First-principles data

Compound	Case	Functional	Remark	k_B T² d ln k_des/dT for molecular desorption at 250 °C [eV]	log10 of the rate coefficient for molecular desorption in s⁻¹ at 150 °C	log10 of the rate coefficient for molecular desorption in s⁻¹ at 250 °C	log10 of the rate coefficient for molecular desorption in s⁻¹ at 350 °C
a-SiO2 with an OH site density of 4.1 sites/nm²	bis(ethylcyclopentadienyl)ruthenium adsorbed on a full inhibitor layer of tris(dimethylamino)(methyl)silane (bound by SiMe(NMe2)3 + H* → SiC5H15N2* + C2H7N; 1.4 per nm²), less one molecule per cell,, 1.45 nm² supercell	transition-state theory on rev-vdW-DF2//r2SCAN+rVV10	not checked against measurements; one patch of a glass that a learned potential made; the slab has a lower form; with estimated vibrations	0.95	6.9	9.1	10.5